* BaZrP2 (P4/nmm): HSE calculated band gap 0.00 eV
* HfGe8Si3Se24 (P1): HSE calculated band gap 2.14 eV
* MgAl6GeP8 (Pmn21): HSE calculated band gap 2.08 eV
* SrPtGe2Si2O10 (P-421c): PBE0 calculated band gap 4.76 eV
* Ag3TaO4 (P4122): HSE calculated band gap 2.21 eV
* pyrochlore Y2Ge2O7 (Fd-3m): an optimally tuned hybrid with spin-orbit coupling calculated band gap 5.98 eV
* Ba3Sr9Bi4Br12 (C2): HSE calculated band gap 1.95 eV
* Cd2ScIn5O10F2 (I212121): r2SCAN+rVV10 calculated band gap 1.52 eV
* LiAlSi2N4 (Pc): HSE calculated band gap 5.99 eV
* NiAs-type CuSn (P63/mmc): r²SCAN calculated band gap 0.00 eV
* Hf3PtB4 (P-6m2): r²SCAN calculated band gap 0.00 eV
* Na3Bi3Se4S2 (P-3m1): DD-r2SCANH with spin-orbit coupling calculated band gap 1.06 eV
* Li4Ba3Si2N6 (C2/m): DD-r2SCANH with spin-orbit coupling calculated band gap 3.19 eV
* Lu2BiO3Cl3 (P21/m), start: r²SCAN: GW (G0W0 from r2SCAN) calculated band gap 6.18 eV
* Fe4NiSi3 (P-31m): r²SCAN calculated band gap 0.00 eV
* Lu12AuTa3O28 (P-1): r2SCANh calculated band gap 2.41 eV
* AgGa11O12F12 (C2): HSE calculated band gap 2.40 eV
* CsY3Te4 (R-3m): GGA-PBEsol calculated band gap 0.00 eV
* Sr4Sb2O (I4mm): HSE calculated band gap 1.57 eV
* Ti4TaN5 (I4/m): r²SCAN calculated band gap 0.00 eV
* BaSr2VO5 (I4/mcm): HSE calculated band gap 2.55 eV
* LiAsTeO6 (R3): HSE calculated band gap 3.20 eV
* Sr3SnNb8O24 (C2): HSE calculated band gap 3.12 eV
* Sr6Zn3Ga2Sn2Se16 (I213): HSE calculated band gap 2.69 eV